Calculated properties

r2SCAN run on HfZnN2 [#156], Li_i center finished: partial atomic volume of a single added Li atom = 3.9 Å³, ΔM_tot of the cell on adding one Li atom = 0.00 Bohr magnetons